Computed values

Task: estimate the DFT-r2SCAN result for interstitial C next to an interstitial H atom in cubic diamond (C) (charge +1, Cs symmetry, atom: the defect's H, with 1 C as neighbours).
Answer: on-site IFC along the stiffest principal axis (rest of the lattice fixed) 50.3 eV/Å², self-force constant along the middle principal axis with the rest of the lattice frozen 12.1 eV/Å², on-site force constant along the softest direction (all other atoms fixed) 10.5 eV/Å² and ΔZPE (H − D, harmonic approximation) 128 meV

Q: What does DFT-r2SCAN give for an interstitial H atom in 2H-WS₂ (2H polytype, at the measured lattice, charge +1, D3h symmetry, atom: the defect's H, with 3 W as neighbours)?
A: The on-site IFC along the stiffest principal axis (rest of the lattice fixed) is 9.33 eV/Å², the self-force constant along the middle principal axis with the rest of the lattice frozen is 9.20 eV/Å², the on-site force constant along the softest direction (all other atoms fixed) is 1.98 eV/Å² and the ΔZPE (H − D, harmonic approximation) is 70 meV.

Q: What does DFT-r2SCAN give for C on O's site next to C on O's site in alpha-Al2O3 (R-3c) (charge -2, C1 symmetry, atom: the defect's C with the shorter distance to its nearest Al, with 4 Al and 1 C as neighbours)?
A: The on-site IFC along the stiffest principal axis (rest of the lattice fixed) is 34.8 eV/Å², the self-force constant along the middle principal axis with the rest of the lattice frozen is 26.5 eV/Å² and the on-site force constant along the softest direction (all other atoms fixed) is 9.61 eV/Å².

Q: What does DFT-r2SCAN give for interstitial N next to interstitial N in wurtzite GaN (P63mc) (charge +2, Cs symmetry, atom: the other of the defect's two N, with 2 N and 1 Ga as neighbours) (remark: the defect has a further local mode, which wasn't calculated)?
A: The on-site IFC along the stiffest principal axis (rest of the lattice fixed) is 68.8 eV/Å², the self-force constant along the middle principal axis with the rest of the lattice frozen is 51.2 eV/Å² and the on-site force constant along the softest direction (all other atoms fixed) is 8.75 eV/Å².

Q: What does DFT-r2SCAN give for Ga incorporated on the Al sublattice next to an interstitial H atom in wurtzite AlN (charge +1, Cs symmetry, atom: the defect's H, with 1 N as neighbours) (remark: the structure may be metastable in r2SCAN)?
A: The on-site IFC along the stiffest principal axis (rest of the lattice fixed) is 44.9 eV/Å², the self-force constant along the middle principal axis with the rest of the lattice frozen is 1.19 eV/Å², the on-site force constant along the softest direction (all other atoms fixed) is 0.98 eV/Å² and the ΔZPE (H − D, harmonic approximation) is 79 meV.

Q: What does DFT-r2SCAN give for Li incorporated on the Zn sublattice next to N incorporated on the O sublattice in InGaZnO₄ (#10) (Ga and Zn ordered in rows, charge +3, C1 symmetry, atom: the defect's N, with 2 O and 1 Li as neighbours) (remark: further local modes may be missing)?
A: The on-site IFC along the stiffest principal axis (rest of the lattice fixed) is 40.5 eV/Å², the self-force constant along the middle principal axis with the rest of the lattice frozen is 24.3 eV/Å² and the on-site force constant along the softest direction (all other atoms fixed) is 5.12 eV/Å².

Task: estimate the DFT-r2SCAN result for C incorporated on the N sublattice next to C incorporated on the Si sublattice in beta-Si₃N₄ (charge -3, C1 symmetry, atom: one of the defect's two C, with 1 C and 2 Si as neighbours) (remark: further local modes may be missing).
Answer: on-site IFC along the stiffest principal axis (rest of the lattice fixed) 59.4 eV/Å², self-force constant along the middle principal axis with the rest of the lattice frozen 30.6 eV/Å² and on-site force constant along the softest direction (all other atoms fixed) 10.1 eV/Å²

Task: estimate the DFT-r2SCAN result for C on O's site next to Si on Hf's site in HfZrO4 (Pc) (polar orthorhombic phase, Hf and Zr in alternate (001) planes, charge +4, at a 4-fold site of O, C1 symmetry, atom: the defect's Si, with 4 O, 1 C and 1 Zr as neighbours).
Answer: on-site IFC along the stiffest principal axis (rest of the lattice fixed) 47.0 eV/Å², self-force constant along the middle principal axis with the rest of the lattice frozen 40.0 eV/Å² and on-site force constant along the softest direction (all other atoms fixed) 20.4 eV/Å²

Q: What does DFT-r2SCAN give for B on C's site next to Si on C's site in 4H-SiC (P63mc) (4H polytype, charge +1, C1 symmetry, atom: the defect's B, with 4 Si as neighbours)?
A: The on-site IFC along the stiffest principal axis (rest of the lattice fixed) is 25.5 eV/Å², the self-force constant along the middle principal axis with the rest of the lattice frozen is 25.3 eV/Å² and the on-site force constant along the softest direction (all other atoms fixed) is 9.55 eV/Å².

Task: estimate the DFT-r2SCAN result for interstitial O in α-quartz SiO₂ (charge 0, C1 symmetry, atom: the defect's O, with 1 O and 1 Si as neighbours).
Answer: on-site IFC along the stiffest principal axis (rest of the lattice fixed) 34.6 eV/Å², self-force constant along the middle principal axis with the rest of the lattice frozen 23.6 eV/Å² and on-site force constant along the softest direction (all other atoms fixed) 4.18 eV/Å²

Task: estimate the DFT-r2SCAN result for an interstitial F atom next to an interstitial H atom in monoclinic ZrO₂ (#14) (charge +1, C1 symmetry, atom: the defect's H, with 1 O and 1 Zr as neighbours).
Answer: on-site IFC along the stiffest principal axis (rest of the lattice fixed) 44.9 eV/Å², self-force constant along the middle principal axis with the rest of the lattice frozen 2.67 eV/Å², on-site force constant along the softest direction (all other atoms fixed) 2.19 eV/Å² and ΔZPE (H − D, harmonic approximation) 90 meV

Q: What does DFT-r2SCAN give for Si on In's site in bixbyite In2O3 (Ia-3) (charge +1, S6 symmetry, atom: the defect's Si, with 6 O as neighbours) (remark: further local modes may be missing)?
A: The on-site IFC along the stiffest principal axis (rest of the lattice fixed) is 18.9 eV/Å², the self-force constant along the middle principal axis with the rest of the lattice frozen is 18.7 eV/Å² and the on-site force constant along the softest direction (all other atoms fixed) is 15.9 eV/Å².

Q: What does DFT-r2SCAN give for C incorporated on the P sublattice next to an interstitial H atom in zinc blende InP (charge 0, C3v symmetry, atom: the defect's H, with 1 C as neighbours)?
A: The on-site IFC along the stiffest principal axis (rest of the lattice fixed) is 27.8 eV/Å², the self-force constant along the middle principal axis with the rest of the lattice frozen is 1.54 eV/Å², the on-site force constant along the softest direction (all other atoms fixed) is 1.54 eV/Å² and the ΔZPE (H − D, harmonic approximation) is 71 meV.

Task: estimate the DFT-r2SCAN result for N incorporated on the Te sublattice next to an interstitial H atom in ZnTe (#216) (charge 0, C3v symmetry, atom: the defect's N, with 1 H and 3 Zn as neighbours).
Answer: on-site IFC along the stiffest principal axis (rest of the lattice fixed) 43.2 eV/Å², self-force constant along the middle principal axis with the rest of the lattice frozen 13.3 eV/Å² and on-site force constant along the softest direction (all other atoms fixed) 13.3 eV/Å²

Task: estimate the DFT-r2SCAN result for Zn on a lattice site next to an interstitial F atom in diamond cubic Si (#227) (charge 0, Cs symmetry, atom: the defect's F, with 1 Si and 1 Zn as neighbours).
Answer: on-site IFC along the stiffest principal axis (rest of the lattice fixed) 28.0 eV/Å², self-force constant along the middle principal axis with the rest of the lattice frozen 1.84 eV/Å² and on-site force constant along the softest direction (all other atoms fixed) 0.99 eV/Å²

Task: estimate the DFT-r2SCAN result for Sn incorporated on the Hf sublattice next to interstitial O in monoclinic HfO₂ (#14) (charge +2, C1 symmetry, atom: the defect's O, with 2 O and 2 Hf as neighbours).
Answer: on-site IFC along the stiffest principal axis (rest of the lattice fixed) 23.7 eV/Å², self-force constant along the middle principal axis with the rest of the lattice frozen 14.2 eV/Å² and on-site force constant along the softest direction (all other atoms fixed) 7.20 eV/Å²

Task: estimate the DFT-r2SCAN result for an interstitial F atom next to an interstitial H atom in zinc blende SiGe (#216) (an ordered alloy, charge 0, C3v symmetry, atom: the defect's H, with 1 Ge and 1 Si as neighbours).
Answer: on-site IFC along the stiffest principal axis (rest of the lattice fixed) 14.5 eV/Å², self-force constant along the middle principal axis with the rest of the lattice frozen 0.78 eV/Å², on-site force constant along the softest direction (all other atoms fixed) 0.75 eV/Å² and ΔZPE (H − D, harmonic approximation) 52 meV

Q: What does DFT-r2SCAN give for F incorporated on the S sublattice next to an interstitial H atom in 2H-MoS₂ (2H polytype, at the measured lattice, charge 0, Cs symmetry, atom: the defect's H, with 1 Mo and 1 F as neighbours)?
A: The on-site IFC along the stiffest principal axis (rest of the lattice fixed) is 16.2 eV/Å², the self-force constant along the middle principal axis with the rest of the lattice frozen is 2.36 eV/Å², the on-site force constant along the softest direction (all other atoms fixed) is 1.48 eV/Å² and the ΔZPE (H − D, harmonic approximation) is 63 meV.

Q: What does DFT-r2SCAN give for Al incorporated on the Y sublattice next to an interstitial H atom in C-type Y₂O₃ (charge +1, C1 symmetry, atom: the defect's Al, with 4 O and 1 H as neighbours) (remark: the structure may be metastable in r2SCAN)?
A: The on-site IFC along the stiffest principal axis (rest of the lattice fixed) is 21.8 eV/Å², the self-force constant along the middle principal axis with the rest of the lattice frozen is 21.1 eV/Å² and the on-site force constant along the softest direction (all other atoms fixed) is 17.2 eV/Å².

Task: estimate the DFT-r2SCAN result for an interstitial H atom next to an interstitial H atom in hexagonal BN (at the measured lattice, charge 0, nearly C2h symmetry, atom: the other of the defect's two H, with 1 H as neighbours).
Answer: on-site IFC along the stiffest principal axis (rest of the lattice fixed) 37.2 eV/Å², self-force constant along the middle principal axis with the rest of the lattice frozen 2.70 eV/Å², on-site force constant along the softest direction (all other atoms fixed) 0.48 eV/Å² and ΔZPE (H − D, harmonic approximation) 62 meV

Task: estimate the DFT-r2SCAN result for Cu on Zn's site next to interstitial H in wurtzite ZnO (P63mc) (charge 0, Cs symmetry, atom: the defect's H, with 1 O and 1 Cu as neighbours).
Answer: on-site IFC along the stiffest principal axis (rest of the lattice fixed) 37.8 eV/Å², self-force constant along the middle principal axis with the rest of the lattice frozen 2.27 eV/Å², on-site force constant along the softest direction (all other atoms fixed) 1.99 eV/Å² and ΔZPE (H − D, harmonic approximation) 83 meV

Q: What does DFT-r2SCAN give for S on a lattice site next to Sb on a lattice site in diamond-cubic Ge (at the measured lattice, charge +1, C3v symmetry, atom: the defect's S, with 3 Ge as neighbours)?
A: The on-site IFC along the stiffest principal axis (rest of the lattice fixed) is 8.58 eV/Å², the self-force constant along the middle principal axis with the rest of the lattice frozen is 8.56 eV/Å² and the on-site force constant along the softest direction (all other atoms fixed) is 3.28 eV/Å².

Q: What does DFT-r2SCAN give for N incorporated on the O sublattice next to an O vacancy in monoclinic Ga₂O₃ (charge -1, at a 4-fold site of O and a 3-fold site of O, C1 symmetry, atom: the defect's N, with 4 Ga as neighbours)?
A: The on-site IFC along the stiffest principal axis (rest of the lattice fixed) is 32.6 eV/Å², the self-force constant along the middle principal axis with the rest of the lattice frozen is 17.8 eV/Å² and the on-site force constant along the softest direction (all other atoms fixed) is 16.6 eV/Å².

Task: estimate the DFT-r2SCAN result for an interstitial H atom next to an interstitial H atom in rutile TiO₂ (charge +2, C1 symmetry, atom: one of the defect's two H, with 1 O as neighbours) (remark: the perfect host has unstable modes in r2SCAN).
Answer: on-site IFC along the stiffest principal axis (rest of the lattice fixed) 42.6 eV/Å², self-force constant along the middle principal axis with the rest of the lattice frozen 4.06 eV/Å², on-site force constant along the softest direction (all other atoms fixed) 2.08 eV/Å² and ΔZPE (H − D, harmonic approximation) 92 meV